Experiment gives ZrO2 (monoclinic, P21/c) a mean surface energy of 3.4 J/m² (surface enthalpy, anhydrous surface, averaged over facets, calorimetry on nanoparticles). The (100) surface of polar orthorhombic zirconia (5.3 Å thick film) was studied in PBEsol (remark: doubtful: it includes the strain energy of another functional's geometry), where its surface energy equals 1.3 J/m².
The (100) surface of Zr2Si [I4/mcm] (6.6 Å film) was studied in MACE-MPA-0 (machine-learned potential), where its surface energy equals 2.2 J/m².
The (010) surface of orthorhombic In₃P₂As [Imm2] (12.6 Å thick film) was studied in LDA (remark: doubtful: it includes the strain energy of another functional's geometry), where its surface energy equals 0.8 J/m².
The (101̄0) surface of trigonal NbMoAs₂ [P3̄m1] (11.5 Å thick film) was studied in PBE, where its surface energy equals 1.3 J/m².